{"formula": "BaCaMn4Sb4", "sg": "Pm, monoclinic", "xc": "r²SCAN", "remark": "doubtful: it relaxed to a cell whose proportions differ from the given one's by over 8%", "density of states within about 0.2 eV of the Fermi level [states/eV per atom]": 0.345, "spin polarisation near the Fermi level [%]": 42.98, "largest spin moment on one atom [μB]": 4.324}
{"formula": "AlBN2", "sg": "P3m1, trigonal", "xc": "PET-OMat-S+D3(BJ) (machine-learned potential)", "elastic constant C44 [GPa]": 126.2, "Poisson's ratio (Hill average)": 0.262, "Vickers hardness (empirical estimate) [GPa]": 21.39, "longitudinal speed of sound in a polycrystal [km/s]": 11.49, "transverse speed of sound in a polycrystal [km/s]": 6.522, "elastic Debye temperature [K]": 1070}
{"formula": "WS3", "sg": "Pm-3m", "case": "-0.5% uniaxial strain along [111]", "xc": "PET-OMat-S (machine-learned potential)", "volume [Å³/atom]": 25.7}
{"formula": "Mo3MnSn2C2", "sg": "P3m1, trigonal", "case": "at the lattice parameters of Mo3MnGa2C2", "xc": "r²SCAN", "density of states within about 0.2 eV of the Fermi level [states/eV per atom]": 0.537, "spin polarisation near the Fermi level [%]": -16.55, "largest spin moment on one atom [μB]": 1.872}
{"formula": "SrCaMg4O6", "sg": "C2/m, monoclinic", "xc": "WC", "calculated band gap [eV]": 3.29}
{"formula": "MgZn2O3", "sg": "I-4m2, tetragonal", "xc": "PBEsol", "lowest optical phonon at the zone centre (negative if imaginary) [cm⁻¹]": 115.6, "mean electronic relative permittivity": 4.221, "long-wavelength refractive index (mean over directions)": 2.055}
{"formula": "PdAl6", "sg": "P4/mmm, tetragonal", "xc": "HSE12s+SOC", "density of states within about 0.2 eV of the Fermi level [states/eV per atom]": 0.309}
{"formula": "ordered Sc0.5In0.5N", "sg": "R-3m, rhombohedral", "xc": "r²SCAN", "remark": "without LO-TO splitting", "top optical phonon [cm-1]": 598}
{"formula": "HfPtO4", "sg": "Cmmm", "xc": "MS-B86bl", "volume [Å³/atom]": 11.9}
{"formula": "YBa2Ag3O6", "sg": "P4/mmm, tetragonal", "xc": "mBEEF", "remark": "doubtful", "density of states within about 0.4 eV of the Fermi level [states/eV per atom]": 0.109}
{"formula": "WNb3S7Te", "sg": "Pm", "case": "-2.4% biaxial strain in the (001) plane", "xc": "r²SCAN+rVV10", "lattice constant a [Å]": 5.650, "lattice constant b [Å]": 3.265, "lattice constant c [Å]": 12.69, "density [g/cm³]": 5.781, "mean distance to the nearest neighbour [Å]": 2.454, "shortest distance from W to its first shell of neighbours [Å]": 2.389}
{"formula": "Ba2SrIn2As4", "sg": "C2/m, monoclinic", "case": "under biaxial strain of +2.4% in the (001) plane", "xc": "PBEsol", "volume [Å³/atom]": 30.0}